DFT results

Crystal  Theory  Remark  ΔEr (each adsorbed species calculated separately) [eV]
cyclo[C(CH₂CH₃)(O)CCCHCH]* + O* → cyclo[C(CH₂CH₃)(O)CCCCH]* + OH* on Ru(101̄5)  RPBE//rev-vdW-DF2  not checked against measurements  0.42
dissociation of adsorbed MoO₂F into adsorbed MoOF and O on Mo(111)  r2SCAN+rVV10//rev-vdW-DF2  this method puts whole depositions too far uphill  0.51